Computed values

| crystal | symmetry | functional | color coordinate L* | CIE 1976 a* coordinate | CIE 1976 b* coordinate | C*_ab |
|---|---|---|---|---|---|---|
| Zr2Ni4Al3 | Cmce | r²SCAN | 79 | 1 | 5 | 5 |